DFT-r2SCAN predicts that the (010) surface of LiZnTiVN4 [Pc] has a surface energy of 1.61 J/m².
DFT-r2SCAN gives the monoclinic BiNb3O9(010) surface [Pc] a surface energy of 0.74 J/m².
DFT-r2SCAN predicts that the rhombohedral Sc2TeSe(01-15) surface [R3m] has a surface energy of 0.61 J/m².
DFT-r2SCAN predicts that the monoclinic Cu2SiTe3(001) surface [Cc] (remark: may be polar) has a surface energy of 0.39 J/m².
DFT-r2SCAN predicts that the tetragonal In4Se5(001) surface [I4/m] has a surface energy of 0.26 J/m².
DFT-r2SCAN predicts that the (01-12) surface of ErBO3 [R-3c] has a surface energy of 1.12 J/m².
DFT-r2SCAN predicts that the rhombohedral BaPt2Au(0001) surface [R-3m] has a surface energy of 0.84 J/m².
DFT-r2SCAN predicts that the (010) surface of AlOF [Pmn21] has a surface energy of 0.51 J/m².
DFT-r2SCAN gives the trigonal Sr6La3Ga2GeV6O27(10-10) surface [P-31m] a surface energy of 1.21 J/m².
r2SCAN+rVV10 predicts that the rhombohedral LiLuZn2Te4(01-18) surface [R3m] (remark: may be polar) has a surface energy of 0.56 J/m².
DFT-r2SCAN gives the trigonal Ta3C2(01-17) surface [P-3m1] a surface energy of 2.32 J/m².
DFT-r2SCAN gives the tetragonal KAg2SbS4(001) surface [I-42m] (remark: may be polar) a surface energy of 0.60 J/m².
DFT-r2SCAN gives the rhombohedral V2CrMnSi(11-20) surface [R3m] a surface energy of 2.53 J/m².
DFT-r2SCAN predicts that the orthorhombic Zn3Ga4N6(021) surface [Pnnm] has a surface energy of 1.41 J/m².
DFT-r2SCAN predicts that the hexagonal AgZn3(10-10) surface [P-6m2] has a surface energy of 0.82 J/m².
DFT-r2SCAN gives the tetragonal AgAlSi2As4(121) surface [I-4] a surface energy of 0.72 J/m².
DFT-r2SCAN predicts that the (101) surface of CdAlSiAs3 [P21] has a surface energy of 0.61 J/m².
DFT-r2SCAN gives the hexagonal CaCu4Au(11-22) surface [P-6m2] a surface energy of 1.29 J/m².
r2SCAN+rVV10 predicts that the rhombohedral Bi2Sb2Te(01-15) surface [R-3m] has a surface energy of 0.36 J/m².
DFT-r2SCAN gives the (010) surface of Sr4Si4C3 [P21] a surface energy of 0.51 J/m².
DFT-r2SCAN predicts that the trigonal Cu7S3Cl4(0001) surface [P3m1] has a surface energy of 0.04 J/m².
DFT-r2SCAN gives the WC-type niobium mononitride(30-31) surface [P-6m2] a surface energy of 2.93 J/m².
DFT-r2SCAN predicts that the tetragonal TcAlGe(001) surface [I4mm] (remark: may be polar) has a surface energy of 1.83 J/m².
r2SCAN+rVV10 predicts that the (10-13) surface of Sb2Te [P-3m1] has a surface energy of 0.37 J/m².
r2SCAN+rVV10 gives the (0001) surface of Sr2IrAl [R3m] a surface energy of 0.36 J/m².
DFT-r2SCAN predicts that the rhombohedral BePtO3(01-12) surface [R-3c] (remark: may be polar) has a surface energy of 1.58 J/m².
DFT-r2SCAN gives the orthorhombic Mn3Al4Ge2(101) surface [Fdd2] a surface energy of 1.13 J/m².
DFT-r2SCAN predicts that the orthorhombic Li5Cu4V3S12(010) surface [P222] (remark: may be polar) has a surface energy of 0.45 J/m².
DFT-r2SCAN predicts that the (10-12) surface of NbC8 [P6/mmm] has a surface energy of 0.30 J/m².
DFT-r2SCAN gives the orthorhombic Hf3Be2C4(101) surface [Pnnm] a surface energy of 2.30 J/m².
r2SCAN+rVV10 predicts that the (01-12) surface of NaGeN [R3m] (remark: may be polar) has a surface energy of 1.16 J/m².
r2SCAN+rVV10 gives the (010) surface of Sb3AsO6 [P21] a surface energy of 0.19 J/m².